{"compound": "InNi2La4Ge4", "space_group": "No. 12", "method": "DFT (r2SCAN)", "400–700 nm absorption cross section per volume of a sphere in water in the small-particle limit [μm²/μm³]": 14, "700–1350 nm absorption cross section per volume of a sphere in water in the small-particle limit [μm²/μm³]": 4.6}
{"compound": "SnAu2Te3", "space_group": "No. 44", "method": "r2SCAN+rVV10", "400–700 nm absorption cross section per volume of a sphere in water in the small-particle limit [μm²/μm³]": 12, "700–1350 nm absorption cross section per volume of a sphere in water in the small-particle limit [μm²/μm³]": 6.8}
{"compound": "HfSe", "space_group": "I41md", "method": "DFT (r2SCAN)", "400–700 nm absorption cross section per volume of a sphere in water in the small-particle limit [μm²/μm³]": 14, "700–1350 nm absorption cross section per volume of a sphere in water in the small-particle limit [μm²/μm³]": 3.4}
{"compound": "Hf3PtAl3Ge2", "space_group": "P-62m", "method": "DFT (r2SCAN)", "400–700 nm absorption cross section per volume of a sphere in water in the small-particle limit [μm²/μm³]": 11, "700–1350 nm absorption cross section per volume of a sphere in water in the small-particle limit [μm²/μm³]": 4.7}
{"compound": "NbTiC2", "space_group": "No. 123", "method": "DFT (r2SCAN)", "400–700 nm absorption cross section per volume of a sphere in water in the small-particle limit [μm²/μm³]": 9.7, "700–1350 nm absorption cross section per volume of a sphere in water in the small-particle limit [μm²/μm³]": 11}
{"compound": "CuHf2Ge2", "space_group": "No. 12", "method": "DFT (r2SCAN)", "400–700 nm absorption cross section per volume of a sphere in water in the small-particle limit [μm²/μm³]": 12, "700–1350 nm absorption cross section per volume of a sphere in water in the small-particle limit [μm²/μm³]": 5.1}
{"compound": "Ti6ON5", "space_group": "No. 12", "method": "DFT (r2SCAN)", "400–700 nm absorption cross section per volume of a sphere in water in the small-particle limit [μm²/μm³]": 48, "700–1350 nm absorption cross section per volume of a sphere in water in the small-particle limit [μm²/μm³]": 2.6}
{"compound": "Sn2PdY", "space_group": "No. 129", "method": "DFT (r2SCAN)", "400–700 nm absorption cross section per volume of a sphere in water in the small-particle limit [μm²/μm³]": 15, "700–1350 nm absorption cross section per volume of a sphere in water in the small-particle limit [μm²/μm³]": 5.1}
{"compound": "Au6Cu5Pd", "space_group": "No. 65", "method": "DFT (r2SCAN)", "400–700 nm absorption cross section per volume of a sphere in water in the small-particle limit [μm²/μm³]": 26, "700–1350 nm absorption cross section per volume of a sphere in water in the small-particle limit [μm²/μm³]": 3.3}
{"compound": "Zr2BiSe6", "space_group": "No. 12", "method": "r2SCAN+rVV10", "400–700 nm absorption cross section per volume of a sphere in water in the small-particle limit [μm²/μm³]": 11, "700–1350 nm absorption cross section per volume of a sphere in water in the small-particle limit [μm²/μm³]": 3.9}
{"compound": "Al3NiHf", "space_group": "No. 62", "method": "DFT (r2SCAN)", "400–700 nm absorption cross section per volume of a sphere in water in the small-particle limit [μm²/μm³]": 12, "700–1350 nm absorption cross section per volume of a sphere in water in the small-particle limit [μm²/μm³]": 4.6}
{"compound": "RhZrCa", "space_group": "No. 129", "method": "DFT (r2SCAN)", "400–700 nm absorption cross section per volume of a sphere in water in the small-particle limit [μm²/μm³]": 18, "700–1350 nm absorption cross section per volume of a sphere in water in the small-particle limit [μm²/μm³]": 5.3}
{"compound": "Al7Ag2Y2Ca", "space_group": "No. 166", "method": "DFT (r2SCAN)", "400–700 nm absorption cross section per volume of a sphere in water in the small-particle limit [μm²/μm³]": 13, "700–1350 nm absorption cross section per volume of a sphere in water in the small-particle limit [μm²/μm³]": 4.5}
{"compound": "La2LiGe4Si2", "space_group": "No. 65", "method": "DFT (r2SCAN)", "400–700 nm absorption cross section per volume of a sphere in water in the small-particle limit [μm²/μm³]": 16, "700–1350 nm absorption cross section per volume of a sphere in water in the small-particle limit [μm²/μm³]": 3.6}
{"compound": "Cu2Sb3", "space_group": "No. 167", "method": "DFT (r2SCAN)", "400–700 nm absorption cross section per volume of a sphere in water in the small-particle limit [μm²/μm³]": 10, "700–1350 nm absorption cross section per volume of a sphere in water in the small-particle limit [μm²/μm³]": 1.9}
{"compound": "AlAu8Ag2", "space_group": "No. 12", "method": "DFT (r2SCAN)", "400–700 nm absorption cross section per volume of a sphere in water in the small-particle limit [μm²/μm³]": 30, "700–1350 nm absorption cross section per volume of a sphere in water in the small-particle limit [μm²/μm³]": 1.3}